Simulation summary

According to r2SCAN+rVV10, Tl2O2(CO3) (space group Cmcm) has a D_calc of 8.59 g/cm^3, a formation energy ΔEcp relative to the most competing phases of 29 meV/atom and an E_coh of 4.35 eV/atom.

At the DFT code (PBEsol) level, Si: silicon with 1 Pt and 3 H added, in charge state +1, structure ebbbb4 shows an energy relative to the starting structure of 0.60 eV.

At the VASP (PBEsol with hybrid band edges) level, WSe2 with 10^20.55 niobium dopant atoms per cubic centimetre, synthesized at 900 °C with the anion share set to 0.5 (remark: an upper limit) shows a common logarithm of the compensating charge per cubic centimetre of 12.

According to DFT-PBE, B2 YCd (space group Pm-3m) has a D_calc of 6.33 g/cm^3, a formation energy ΔEcp relative to the most competing phases of -100 meV/atom, an E_coh of 2.83 eV/atom and a density of states at the Fermi energy of 1.18 per eV per atom.

According to an independent-particle absorption spectrum (r2SCAN, shifted to HSE06's gap), ZnBeO2 (space group Pna21) (gap: HSE06, wavelength: 589, thickness: 500) has a computed energy of the absorption threshold above the fundamental gap of 0.04 eV, a refractive index at 589 nm of 1.84 and a birefringence Δn at 589 nm of 0.026.

According to DFT-r2SCAN, a La2Ru2Al(1 1 0) slab (space group C2/c) has an electron work function of 2.33 eV.

According to DFT-r2SCAN, a PrPt(0 1 0) slab (space group Cmcm) (remark: on (010), nearest to Pr and Pt) has a final-state energy for CH4 dissociation onto adjacent sites (r2SCAN) of -0.04 eV.

At the DFT code (LDA, rigid bands) level, H|Si6|H at −2% strain with 9×10¹² electrons per cm² shows a Stark shift of the band gap of -71 meV and a CET of 1.87 nm.

At the PBEsol, at the ground state's structure level, LaYF6 (space group P-6) shows an estimated energy of the trivalent cerium 5d state below the bottom of the conduction band of 0.81 eV.

According to B3LYP-D3(BJ), B(C(F)(C(F)(F)F)C(F)(F)F)(C(F)(F)C(F)(F)F)Cl, 100 °C has an oxide-surface transition-state energy of 0.02 eV and a reaction energy ΔE on oxide of -0.84 eV.

According to r2SCAN+rVV10, a BaGa2SiTe6(1 0 0) slab (space group I422) has an ionization potential of 5.28 eV.

According to DFT-r2SCAN, Ir3Si (space group I4/mcm) has a D_calc of 18.32 g/cm^3, a formation energy ΔEcp relative to the most competing phases of 28 meV/atom, an E_coh of 6.88 eV/atom and a density of states at the Fermi energy of 0.60 per eV per atom. As measured, Ir3Si (I4/mcm) has a density of 18.52 g/cm³ (SeTl type).

According to DFT-PBEsol, In4AsP3 with +1.8% applied strain has a mixing energy relative to the binary end members of 4.5 meV/atom.

According to HSE06, with the vacuum from r2SCAN+rVV10, the (001) surface of Bi2O2Se (space group I4/mmm) has an ionization potential from the HSE06 hybrid functional of 5.69 eV and an electron affinity (EA) from the HSE06 hybrid functional of 4.55 eV. In the lab, Bi2O2Se (I4/mmm) shows an ionisation energy of 5.1 eV (n-type, valence band level).

According to r2SCAN+rVV10, against HSE06's band edges, P_S in PbGeS3 (space group P21/c) has a deepest defect level measured from the nearest band edge of 0.86 eV, a donor CTL below the CB minimum of 2.70 eV and an EA − EV of 0.86 eV.

According to r2SCAN+rVV10, LaNi2Ge2 (space group I4/mmm) has a D_calc of 7.79 g/cm^3, a formation energy ΔEcp relative to the most competing phases of -26 meV/atom, an E_coh of 5.15 eV/atom and a density of states at the Fermi energy of 0.78 per eV per atom.